Simulation summary

[optB88-vdW//rev-vdW-DF2] Al(N(CH3)2)3 adsorbed on Al-terminated θ-CuAl2(001) precovered with 8.2 Cl per nm², 1.83 nm² cell (remark: a rough estimate, and no saddle; the path's top lies elsewhere): penetration energy of the molecule through the preadsorbed layer vs. gas phase = 0.95 eV
[r2SCAN+rVV10//rev-vdW-DF2] H2 adsorbate on the NiAl(110) slab with mixed Al–Ni termination and a pre-existing I adlayer of 7.5 atoms/nm², 0.94 nm² cell (remark: a rough estimate, and no saddle): penetration energy of the molecule through the preadsorbed layer vs. gas phase = 0.66 eV
[optB88-vdW//rev-vdW-DF2] W(CH3)6 on Si-terminated tetragonal WSi2(112) with 6.4 preadsorbed Cl atoms per nm², 1.24 nm² cell (remark: the layer has a lower arrangement that the search missed; may include a further rebuilding of the surface; a rough estimate, and no saddle; the path's top lies elsewhere): penetration energy of the molecule through the preadsorbed layer vs. gas phase = 1.86 eV
[r2SCAN+rVV10//rev-vdW-DF2] SiH4 on F/Rh(111) at an F precoverage of 11.9 atoms/nm², 1.01 nm² cell (remark: the slab's lower magnetic state isn't used; a rough estimate, and no saddle): penetration energy of the molecule through the preadsorbed layer vs. gas phase = 0.25 eV
[RPBE//rev-vdW-DF2] Ti(N(CH3)2)2Cl2 adsorbed on Al-terminated Al3Ti(110) precovered with 2.9 CH3CH(CH2)CH3 per nm², 1.4 nm² cell (remark: the search may have missed a lower arrangement of the layer; a rough estimate, and no saddle; the path's top lies elsewhere): penetration energy of the molecule through the preadsorbed layer vs. gas phase = 3.11 eV
[rev-vdW-DF2] Ru(acac)2(CO)2 adsorbed on Ru(0001) precovered with 1.9 acac per nm², 1.59 nm² cell, acac: acetylacetonate (remark: a rough estimate, and no saddle): penetration energy of the molecule through the preadsorbed layer vs. gas phase = 0.32 eV
[optB88-vdW//rev-vdW-DF2] SiH3N(CH3)2 adsorbed on I-precovered (5.9 nm⁻²) Si-terminated Mo3Si(110), 1.35 nm² cell (remark: a rough estimate, and no saddle; the path's top lies elsewhere): penetration energy of the molecule through the preadsorbed layer vs. gas phase = 1.03 eV
[r2SCAN+rVV10//rev-vdW-DF2] H2 adsorbed on Cl-precovered (5.2 nm⁻²) Si-terminated TaSi2(10-12), 1.53 nm² cell (remark: a rough estimate, and no saddle): penetration energy of the molecule through the preadsorbed layer vs. gas phase = 0.19 eV